Calculated properties

cubic zinc(II) selenide
functional: r2SCAN, harmonic
highest phonon by r2SCAN: 248 cm⁻¹
lowest phonon among the waves that double the cell (negative if imaginary) by r2SCAN: 55 cm⁻¹
ratio of the lowest phonon gap's upper edge to its lower by r2SCAN (1 if there is no gap): 1.00